Compound, Space group, Case, Functional, Result, observed
CrAlSi, "I4mm, no. 107", (103) slab, r2SCAN, surface energy σ 1.79 J m⁻², -
Pt2ThSe4, "I41/a, no. 88", -, r2SCAN+rVV10, formation energy per atom -1.02 eV/atom, -
TiTa3N4, Pm-3m, -, r2SCAN, "minimum principal-axis plasma energy ħω_p,min 10.35 eV; second-largest principal plasma energy ħω_p as a fraction of the largest 1; solar absorptivity of a planar surface 9 %; visible light transmission (VLT) at 200 nm film thickness 0.00 %; LSPR quality factor −ε′/ε″ (λ = 555 nm) 4.39; reflectance (555 nm) 91 %", -
AgGaSnSiP4, "I-4, no. 82", (100) slab, r2SCAN, ionization potential 5.25 eV, -
Be2PN3, Cmc21, temperature: 300, r2SCAN, "κph ∥ c (300 K, BTE, r2SCAN) 136.38 W/mK", -
Nb2O3 (niobium(III) oxide), "C2/c, no. 15", -, r2SCAN, compression modulus 232 GPa, -
Lu2PdSi3, "P63/mmc, no. 194", -, r2SCAN, formation energy per atom -0.86 eV/atom, -
Cs2ZnGeTe4, C2/c, -, r2SCAN+rVV10, calculated band gap 0.72 eV, -
La9Cu4Pd5O18, P4/mmm, -, "r2SCAN, from the optical spectrum", Drude plasma frequency 4.13 eV, -
DyNiSn, "Pnma, no. 62", -, "phonons alone in r2SCAN, at 300 K", r2SCAN electron mean free path at room temperature 5.5 nm, -
Sr2AgSc2Ge2VO12, "I41/acd, no. 142", temperature: 300, r2SCAN, "r2SCAN BTE 4ph share of heat-carrying phonon scattering at room temperature 15.3 %; phonon mean free path at 50% cumulative lattice thermal conductivity at room temperature (BTE, r2SCAN) 4.4 nm", -
Ba2TaMoO6, "P4/mmm, no. 123", -, r2SCAN, density ρ 7.87 g/cc; energy relative to the most stable decomposition products 24 meV atom⁻¹; cohesive energy per atom 6.43 eV/atom; DOS(EF) 0.12 per eV per atom, -
LaIrO3, Cmcm, -, r2SCAN, average volume per atom 12.5 Å³ per atom, -
CuFe2InSe4, I-42m, -, r2SCAN+U, wavenumber of the softest optical phonon 59 1/cm, -
Li3ScMo2Ir6, Immm, -, r2SCAN+rVV10, average volume per atom 13.9 Å³ per atom, -
orthorhombic magnesium germanium nitride, -, -, HSE06, magnetic moment 0.00 μB per atom, -
Sn2SbTe, "R-3m, no. 166", -, r2SCAN, density ρ 6.68 g/cc; energy relative to the most stable decomposition products 52 meV atom⁻¹; cohesive energy per atom 2.90 eV/atom; DOS(EF) 0.58 per eV per atom, -
CuAl2, Immm, -, r2SCAN, calculated band gap 0.00 eV, "CuAl2 (CuAl2 type, I4/mcm): band gap 0 eV (a metal, no gap)"
Ba8AgP5, "P2221, no. 17", -, r2SCAN+rVV10, average volume per atom 33.4 Å³ per atom, -
Bi2BeO4, "Fddd, no. 70", (111) slab, r2SCAN, surface energy σ 0.01 J m⁻², -
MgTe9, C2, temperature: 300, r2SCAN+rVV10, "κph ∥ c (300 K, BTE, r2SCAN) 0.70 W/mK", -
Ca2LaNdO4, "Imma, no. 74", -, r2SCAN, average volume per atom 15.1 Å³ per atom, -
ZnGa2ON2, "P3m1, no. 156", -, r2SCAN, shear modulus 86 GPa; Young modulus 223 GPa, -
Al2PSe, "P-3m1, no. 164", -, r2SCAN+rVV10, compression modulus 43 GPa, -